DFT results

We ran PET-OMAD-S (machine-learned potential) on ZrBaS<sub>3</sub> (C2/m, no. 12) and found that its energy of formation is -1.84 eV per atom.